Calculated properties

Compound, Symmetry, Case, Functional, Surface formation energy [J/m2]
(0 1 0) BaSnS2 surface, P2_1/c, slab thickness = 12.0 Å, GGA-PBEsol, 0.24